AuGeTe₄ (C2/m, No. 12), -2.4% biaxial strain in the (010) plane by PBEsol → lowest zone-centre optic mode frequency (negative when imaginary) 44.90 cm-1
Be₂CdZn₂Te₅ (I-4m2, No. 119) by HSE06 → lowest zone-centre optic mode frequency (negative when imaginary) 35.92 cm-1
ZrNbWPd (Immm, No. 71), -1% uniaxial strain along [010] by PBEsol → lowest zone-centre optic mode frequency (negative when imaginary) 57.86 cm-1
In₄P₃As (Pmm2, No. 25) by r2SCAN → lowest zone-centre optic mode frequency (negative when imaginary) 56.10 cm-1, mean κ_lat (T = 300 K) 39.92 W/mK, average lattice thermal conductivity of the isotopically pure crystal at room temperature 40.07 W/mK
TiO2 (R3m), on the lattice of MoO2 by rVV10 → lowest zone-centre optic mode frequency (negative when imaginary) -252.2 cm-1
Co₂NiSi₃P₆ (C2, No. 5), at 8 GPa by PBEsol → lowest zone-centre optic mode frequency (negative when imaginary) 55.17 cm-1
BeCdSe₂ (Pmn2₁, No. 31) by r2SCAN → lowest zone-centre optic mode frequency (negative when imaginary) 40.13 cm-1
KTaAs₂ (I-42d, No. 122), +0.8% biaxial strain in the (001) plane by PET-OMat-S (machine-learned potential) → lowest zone-centre optic mode frequency (negative when imaginary) 27.10 cm-1
ScAgGa (P-6m2) by r2SCAN → lowest zone-centre optic mode frequency (negative when imaginary) 95.23 cm-1
Ba₃MgO (Pm-3m, No. 221) by LDA → lowest zone-centre optic mode frequency (negative when imaginary) 43.33 cm-1
MgNi₃S₄ (P-43m, No. 215), +4.5% shear strain between [001] and [110] by r2SCAN → lowest zone-centre optic mode frequency (negative when imaginary) 96.74 cm-1
LiH₄WNS₄ (I-4, No. 82) by r2SCAN+D3(BJ) → lowest zone-centre optic mode frequency (negative when imaginary) -171.5 cm-1